SnGeSi2O8 [#5] was studied in rigid-ion Morse (force field) (remark: doubtful: the cell and its end members may not have kept one structure), where its energy relative to the composition-weighted average of GeSiO4 and SnSiO4 in their F222 forms equals 0.277 meV per atom.